First-principles data

Crystal, Symmetry, Theory, Density of electronic states g(E) within roughly 0.2 eV on either side of the Fermi level [states/eV per atom], G_VRH [GPa], Young's modulus E in the Hill approximation [GPa], Elastic constant C11 [GPa], Elastic constant C12 [GPa], Elastic constant C13 [GPa]
Mg4Sc5Ni, P4/mmm, DFT (LDA), 1.032, 27.21, 70.95, 104.4, 32.09, 53.78